Computed values

## Mo vacancy on Si-terminated C11b MoSi₂(112), top atoms shifted to the lowest form found in the cut's own cell
PBEsol results
remark: the same calculation in r2SCAN missed its lab check on pure metals' adatoms; its lowest form is Si vacancy plus Mo vacancy plus Si adatom; a lower path may exist; a lower form of the defect may exist; may depend on the cell's size; this form of the face wouldn't be stable in equilibrium; may not be converged with the cell's size
E_f + E_m, diffusion ⊥ [111̄], stoichiometric, 300 °C: 5.76 eV

## adsorbed atomic W on the Si-terminated surface of (001)-oriented C11b WSi₂, ideal cut, lowest-energy termination
RPBE results
remark: the same calculation in r2SCAN missed its lab check on pure metals' adatoms; its lowest form is W on Si's site plus Si adatom; a lower path may exist; this ideal face wouldn't be stable in equilibrium; may not be converged with the cell's size
total activation energy of diffusion (E_form + E_mig), stoichiometric crystal at 300 °C: 2.67 eV